AgMg (110)–TiAl-terminated Ti3AlN (111) interface by r²SCAN+rVV10 → interfacial work of separation 2.86 J/m², work of adhesion (capped at twice the metal surface energy) 2.18 J/m², wetting angle θ 0 deg, interface spacing 2.30 Å
ZrPtGe (100)/Ga2AsP (001) [zincblende (100)] interface by r²SCAN+rVV10 with HSE06 band edges (remark: this method failed a lab check: a barrier's change between two metals on one substrate) → n-SBH 0.90 eV, p-SBH 0.86 eV
Ni (001)–La-terminated La2SiO5 (010) interface by r²SCAN+rVV10 → interface spacing 1.69 Å
P6422 TaSi2(10-10) on F-43m BeTe(110) by r²SCAN+rVV10 (remark: this method failed a lab check: work of separation) → interfacial work of separation 1.17 J/m²
Pt (111) contact to monolayer GaTe by r²SCAN+rVV10 with HSE06 band edges (remark: this method failed a lab check: a barrier's change between two contacts, against spectra) → n-SBH 0.946 eV, p-SBH 1.176 eV
F-43m InP(110) on Pnma GdAlO3(100) by r²SCAN+rVV10 → interfacial work of separation 0.75 J/m², closest atomic contact across the interface 1.69 Å, interface dipole 0.60 eV
HfB2/AlGaN2 (10-10) Schottky contact by r²SCAN → interfacial energy σ 2.17 J/m²
P-3m1 BaMg2Sb2(10-11) on I-42m Zr3GeO8(101) by r²SCAN+rVV10 → interfacial work of separation 1.36 J/m², closest atomic contact across the interface 1.96 Å, interface dipole 0.61 eV
Hf2Si/4H-SiC (0001) Schottky contact by r²SCAN with HSE06 band edges (remark: this method failed its lab check) → n-SBH 1.09 eV, p-SBH 2.05 eV
V2B3 on N-terminated diamond(111) by r²SCAN → interfacial energy σ 4.17 J/m²
Nb6C5/SiGe (110) Schottky contact by r²SCAN with HSE06 band edges (remark: this method failed its lab check) → n-SBH 0.62 eV, p-SBH 0.41 eV
Mg2Cu/AlN (0001) Schottky contact by r²SCAN with HSE06 band edges (remark: this method failed its lab check) → n-SBH 2.57 eV, p-SBH 3.04 eV
monolayer SnS on W(111) by r²SCAN+rVV10 (remark: the sheet didn't stay whole) → work of separation without relaxation 3.979 J/m², interface distance d 1.525 Å, work function Φ of the contact 4.224 eV, vacuum level change (sheet-covered minus bare surface) -0.064 eV
KTbS2 (10-14) grown on Mg2PN3 (100) by r²SCAN+rVV10 → interfacial work of separation 0.79 J/m², closest atomic contact across the interface 2.43 Å, interface dipole 0.48 eV
amorphous-SiO2/mostly crystalline HfO2 interface with an oxide layer of B at a dose of 3.6×10¹⁴ cations per cm² by r²SCAN (remark: a learned potential made the glass; this method failed its lab check) → gate threshold voltage shift -0.098 V, thickness added by the inserted layer 1.155 Å, E_form per cation w.r.t. crystalline oxide 0.160 eV
PtSTe/PdS2 heterobilayer by r²SCAN+rVV10 → interface binding energy 15.91 meV Å⁻², interlayer separation 3.455 Å, interface dipole -0.051 eV
CaAl4O7 (100) grown on TiO2 (101) (P42/mnm) by r²SCAN+rVV10 → interfacial work of separation 1.34 J/m², closest atomic contact across the interface 1.85 Å, interface dipole -0.79 eV
PtAl2/Ge (100) Schottky contact by r²SCAN → interfacial energy σ 0.96 J/m²
Al3Sc (111)–Ta-terminated Ta2N (10−11) interface by r²SCAN+rVV10 → interface spacing 1.50 Å
TiC(111)/4H-SiC(0001) interface with Pt substituted for Ti, 3.05×10¹⁴ per cm² by HSE (remark: a lone dopant may differ; an idealized interface; the same calculation in r2SCAN failed its lab check on Si and Ge) → segregation energy from bulk TiC -2.08 eV, change in the conduction-band Schottky barrier with dopant segregation (doped − undoped) -0.47 eV
interface between a-Lu0.7Al0.3O1.5 and GaN by r²SCAN (remark: a learned potential made the glass) → insulator density 7.566 g/cm³, optical dielectric constant of the insulator 3.361
CuGaTe2 (110) grown on BaZnF4 (010) by r²SCAN+rVV10 → interfacial work of separation 0.44 J/m², closest atomic contact across the interface 2.07 Å, interface dipole 0.90 eV
PdSb2/CdTe (001) Schottky contact by r²SCAN → interfacial energy σ 1.01 J/m²
InGaSb2 (001) [zincblende (100)]/CuInTe2 (001), lattice match 3 by r²SCAN+rVV10 with dielectric-dependent hybrid r²SCAN band edges (remark: not checked against measurements) → valence-band offset (film minus the substrate) 0.07 eV, conduction-band offset (film minus the substrate) -0.66 eV
interface between a-Al0.7Si0.3O1.65 and InAlAs2 by dielectric-dependent PBE0 (remark: a learned potential made the glass; this method failed its lab check) → computed band gap of the dielectric 7.868 eV
TiIr/ZnO (0001) Schottky contact by r²SCAN → interfacial energy σ -3.74 J/m²
Ir (111)–β-silicon nitride-structured Si3N4 (10−10) interface by r²SCAN+rVV10 → interface spacing 1.95 Å
F-43m GaN(110) on Pnma YFeO3(001) by r²SCAN+rVV10 → interfacial work of separation 2.35 J/m², closest atomic contact across the interface 1.87 Å, interface dipole 0.90 eV
Ti2AlC (0001)/Dy2O3 (110) interface by r²SCAN+rVV10 with HSE06 band edges (remark: this method failed a lab check: a barrier's change between two metals on one substrate; 4f levels left out) → n-SBH 1.09 eV, p-SBH 4.40 eV
InGaAs2 (100) [zincblende (110)]/ZnSnAs2 (110) by HSE (remark: not checked against measurements) → valence-band offset (film minus the substrate) -0.01 eV, conduction-band offset (film minus the substrate) -0.08 eV
RbErO2 (0001) grown on CaO (100) by r²SCAN+rVV10 → interfacial work of separation 0.17 J/m², closest atomic contact across the interface 3.57 Å, interface dipole -0.21 eV
Au5Sn/InGaP2 (110) Schottky contact by r²SCAN with HSE06 band edges (remark: this method failed its lab check) → n-SBH 1.08 eV, p-SBH 0.65 eV